Computed values

Formula & Symmetry & Case & Method & Result \\
\hline
monoclinic Cu₂HfS₃ & C2/m, No. 12 & (110) surface, 3.6 Å film & PET-MAD-S 1.6+D3(BJ) (machine-learned potential) & surface formation energy 0.71 J/m² \\
trigonal HfSnS₂Te₂ & P-3m1, No. 164 & V_Te[0], 24-atom cell & optB88-vdW & density of states within about 0.4 eV of the Fermi energy 0.382 states/eV per atom \\